Simulation summary

C6Cs2FeN6Ni (Fm-3m); HSE06; theoretical band gap: 5.40 eV
AsSiZr4(332) surface (P4/mcc); r²SCAN; workfunction: 3.89 eV